DFT results

Mg2In3CrS8 (R-3m, no. 166) was studied in r2SCAN, where its phonon mean free path at 50% cumulative lattice thermal conductivity at 300 K (BTE, r2SCAN) equals 172.9 nm, its proportion of heat-carrying phonon scattering due to four-phonon interactions in an r2SCAN BTE calculation at 300 K equals 5.8 % and its κ_L(isotopically pure)/κ_L(natural) − 1 (r2SCAN, 300 K) equals 0.37 %.
Within r2SCAN, TaAs6O12 (R-3) is found to have a density ρ of 4.73 g/cm3, an energy above the lowest-energy combination of other phases of 78 meV atom⁻¹, a cohesive energy of the solid of 4.65 eV atom⁻¹ and a D(E_F) of 0.36 per eV per atom.
Within r2SCAN, LaCoPO (P4/nmm, no. 129) is found to have an E_form of -2.09 eV atom⁻¹.
HfS2 (Pnma) was studied in r2SCAN, where its largest principal value of the r2SCAN BTE lattice thermal conductivity tensor at 300 K equals 3.09 W m⁻¹ K⁻¹.
Within r2SCAN, Zr5GaSn3 (P6_3/mcm, no. 193) is found to have a density ρ of 7.59 g/cm3, an energy above the lowest-energy combination of other phases of -62 meV atom⁻¹, a cohesive energy of the solid of 5.29 eV atom⁻¹ and a D(E_F) of 0.62 per eV per atom.
The (11-1) surface of HfZrO4 (P21/c) was studied in r2SCAN, where its ionisation energy equals 7.18 eV.
BaAg2MnV2O8 (P-3) was studied in r²SCAN+U, where its modulus of rigidity (G) equals 30 GPa and its modulus of elasticity in tension equals 81 GPa.
Within r2SCAN, NaAg8Al4 (I4/mmm, no. 139) is found to have an average volume per atom of 17.6 Å³/atom.
Mn(IO3)2 (P21) was studied in r²SCAN+U, where its average volume per atom equals 15.5 Å³/atom.
L12 Pt3Pb was studied in r2SCAN, where its magnetic moment equals 0.00 Bohr magnetons per atom.
MgSnSb2 (I4_1/amd, no. 141) was studied in r²SCAN+rVV10, where its density ρ equals 5.92 g/cm3, its energy above the lowest-energy combination of other phases equals 122 meV atom⁻¹, its cohesive energy of the solid equals 2.81 eV atom⁻¹ and its D(E_F) equals 0.64 per eV per atom.
Within HSE06, InVO4-I is found to have an optical dielectric constant of 3.63, a wavenumber of the lowest optical phonon at the Γ point of 48 1/cm and a highest optical phonon frequency for q → 0 including the nonanalytic term of 1084 1/cm.